Computed values

- transition structure for formation of SnH4 and SiH3Cl via gas-phase ligand exchange of SnH3Cl with SiH4, reaction path with spin multiplicity 1: ωB97X-D3(BJ) Sn-Cl distance (breaking bond) 2.73 Å, Sn-Cl Mayer bond order (breaking bond) 0.40, Si-H distance (breaking bond) 1.63 Å, Si-H Mayer bond order (breaking bond) 0.52, Sn-H distance (forming bond) 1.87 Å, Sn-H Mayer bond order (forming bond) 0.40
- pre-reactive complex in the gas-phase reaction of SnCl4 with CH3CH(CH3)OH forming Sn(CH3CH(CH3)O)Cl3 and HCl, S = 0: ωB97X-D3(BJ) Sn-Cl distance (bond that the reaction breaks) 2.31 Å, Sn-Cl Mayer bond order (bond that the reaction breaks) 0.95, H-O distance (bond that the reaction breaks) 0.97 Å, H-O Mayer bond order (bond that the reaction breaks) 0.94, Sn-O distance (bond that the reaction forms) 2.33 Å, Sn-O Mayer bond order (bond that the reaction forms) 0.28